{"compound": "Ba₂HfO₄", "space_group": "I4/mmm", "method": "derived from the RPA on formation and cohesion (on r²SCAN's orbitals)", "RPA-calculated energy of formation per atom of oxygen [eV]": -6.03}